Computed values

formula, symmetry, system, functional, remark, energy relative to the P-3m1 order with 20% unlike pairs [meV/atom]
W2S3Se, P-3m1, "5% unlike-species pairs, P-3m1 ordering", SevenNet-l3i5 (machine-learned potential), doubtful: it includes the strain energy of another functional's geometry, 0.325
W2SSe3, P-3m1, "5% unlike-species pairs, P-3m1 ordering", GFN1-xTB (tight binding), -, 2.894
Mo2SeTe3, P3m1, P3m1 order with 20% unlike pairs, rev-vdW-DF2, -, -1.216